Simulation summary

* fluorinated α-phase Al$_2$O$_3$(0001) with 15.3 F per square nanometre, reaction Al* + 3 F* + 3 HCl(g) → Al vacancy + AlCl3(g) + 3 HF(g) at a top Al atom (originally bonded to 3 O and 3 F), 1.37 nm² supercell: r2SCAN+rVV10 (remark: this method missed its lab check on which materials etch) total reaction energy per atom removed 5.53 eV